compound & system & theory & remark & reaction energy of the ligand's uptake [eV] \\
\hline
ZrF$_4$ in the amorphous phase & reaction Zr* + F* + Hhfac(g) → Zr(hfac)* + HF(g) at a top Zr atom (originally bonded to 6 F), 1.39 nm² cell & HSE06-D3(BJ)//r²SCAN+rVV10 & not checked against measurements; one site of one small amorphous model & -0.26 \\
CoCl2(10-14) & reaction Co(NMe3)* + NMe3(g) → Co(NMe3)2* at a top Co atom (originally bonded to 5 Cl), 1.49 nm² cell & rev-vdW-DF2//r²SCAN+rVV10 & not checked against measurements & -0.41 \\
fluorinated β-Ga2O3(010), with 11.6 F per nm² & reaction Ga* + F* + H2(g) → GaH* + HF(g) at a top Ga atom (originally bonded to 3 F and 2 O), 1.37 nm² cell & rev-vdW-DF2//r²SCAN+rVV10 & not checked against measurements; a state may be metastable; the surface is metastable, as it has a lower form & 0.60 \\
(10-14)-oriented NiCl$_2$ surface & reaction Ni* + PMe3(g) → Ni(PMe3)* at a top Ni atom (originally bonded to 5 Cl), 1.44 nm² cell & HSE06-D3(BJ)//r²SCAN+rVV10 & not checked against measurements & -1.58 \\
HfF$_4$ in the amorphous phase & reaction HfCl3* + F* + HCl(g) → HfCl4* + HF(g) at a top Hf atom (originally bonded to 6 F), 1.39 nm² cell & HSE06-D3(BJ)//r²SCAN+rVV10 & not checked against measurements; a state may be metastable; one site of one small amorphous model & 0.69 \\
fluorinated m-HfO$_2$(-111) with 18.3 F/nm² & reaction HfBr2* + F* + HBr(g) → HfBr3* + HF(g) at a top Hf atom (originally bonded to already come out onto the surface, 6.3 Å from its site, and has 6 F), in a rebuilt form of the surface, 1.31 nm² cell & RPBE//r²SCAN+rVV10 & not checked against measurements; the surface has many rebuilt forms, and lower ones may exist; the surface is metastable, as it has a lower form & 0.38 \\
surface-chlorinated monoclinic HfO$_2$(-111) (Cl coverage: 9.2 atoms/nm²) & reaction Hf* + CH3CN(g) → Hf(CH3CN)* at a top Hf atom (originally bonded to 4 O and 3 Cl), 1.31 nm² cell & rev-vdW-DF2//r²SCAN+rVV10 & not checked against measurements; includes the strain of a crowded layer; may include a rearrangement of the surface & -1.61 \\
ZnF$_2$(110) with a single extra ZnF$_2$ formula unit & reaction Zn* + F* + SiCl4(g) → ZnCl* + SiFCl3(g) at the added Zn atom (originally bonded to 5 F), 1.65 nm² cell & RPBE//r²SCAN+rVV10 & not checked against measurements & -0.79 \\
ScF3(100) at its fivefold site & reaction ScI2* + F* + SiI4(g) → ScI3* + SiFI3(g) at a top Sc atom (originally bonded to 5 F), 1.62 nm² cell & RPBE//r²SCAN+rVV10 & not checked against measurements; a state may be metastable & 0.97 \\
fluorinated monoclinic ZrO2(-111), with 18.0 F per nm² & reaction Zr* + pyridine(g) → Zr(py)* (py = pyridine) at a top Zr atom (originally bonded to already come out onto the surface, 6.4 Å from its site, and has 6 F), in a rebuilt form of the surface, 1.33 nm² cell & ωB97M-V//r²SCAN+rVV10 & not checked against measurements; includes a rearrangement of the surface; the surface has many rebuilt forms, and lower ones may exist; the surface is metastable, as it has a lower form & -1.82 \\
F-covered bixbyite Y$_2$O$_3$(111) with 3.1 F atoms per nm² & reaction Y(acac)* + F* + Sn(acac)2(g) → Y(acac)2* + SnF(acac)(g) at a top Y atom (originally bonded to 3 O and 3 F), 1.94 nm² cell & HSE06-D3(BJ)//r²SCAN+rVV10 & not checked against measurements; a state may be metastable & -0.18 \\
(010)-oriented YF$_3$ surface & reaction Y* + F* + HCl(g) → YCl* + HF(g) at a top Y atom (originally bonded to 8 F), 1.66 nm² cell & ωB97M-V//r²SCAN+rVV10 & not checked against measurements & 0.08 \\